First-principles data

Q: What does one-shot HSE06 on r²SCAN+rVV10 orbitals and geometries give for a free-standing (011) film of 8 cation layers cut from monoclinic (P21/c) ZrO2 (with 1 × (O replaced by 2 Cl) on each face per 38 Å² cell) (remark: this method missed its lab check; the k-mesh can miss a band edge)?
A: The ionization energy from the bulk VBM averaged over both surfaces is 9.47 eV.

Task: estimate the HSE06 on r²SCAN+rVV10 geometries result for an isolated slab with 8 metal-atom layers built from bulk P21/c HfO₂ in the (110) orientation (at -1.5% biaxial strain, bare) (remark: this method missed its lab check; the k-mesh can miss a band edge).
Answer: ionization energy from the bulk VBM averaged over both surfaces 6.98 eV

Q: What does HSE06 on r²SCAN+rVV10 geometries give for an unsupported (001) nanosheet comprising 6 cationic layers of orthorhombic Pca21-Hf₀.₅Zr₀.₅O₂ (polar axis c, Hf and Zr in alternate planes, 1×2 cell, with 1 × (O²⁻ added on the positive face and O²⁻ taken off on the negative face) per 53 Å² cell) (remark: this method missed its lab check; it may have no barrier to the lower form; only metastable; the k-mesh can miss a band edge)?
A: The bulk-referenced IP on the positive side of the polarization is 8.28 eV and the IP (bulk VBM, P⁻ surface) is 8.89 eV.

Q: What does one-shot HSE06 on r²SCAN+rVV10 orbitals and geometries give for an unsupported w-ZnO(112̄0) film (P6_3mc, 10 cation layers) (at +2% biaxial strain, bare) (remark: not checked against measurements; the k-mesh can miss a band edge)?
A: The VBM depth below the mean vacuum level of the two faces is 7.31 eV, the average electron affinity (EA) of the top and bottom surfaces is 4.61 eV and the calculated energy gap (counting any surface states) is 2.7 eV.

Q: What does HSE06 on r²SCAN+rVV10 geometries give for a freestanding anatase (I41/amd) TiO₂ (100) slab with 4 cation layers (bare) (remark: not checked against measurements; the k-mesh can miss a band edge)?
A: The VBM depth below the mean vacuum level of the two faces is 8.21 eV, the average electron affinity (EA) of the top and bottom surfaces is 4.25 eV and the calculated energy gap (counting any surface states) is 4.0 eV.